Simulation summary

Task: estimate the mBEEF result for TiCo₄Pt [F4̄3m, no. 216] (remark: doubtful).
Answer: formation energy from the elements -0.35 eV/atom

Q: What does GLLB-SC give for LiCoC₄O₄ [P4̄3m, no. 215] (at 4 GPa)?
A: The calculated E_gap is 6.45 eV.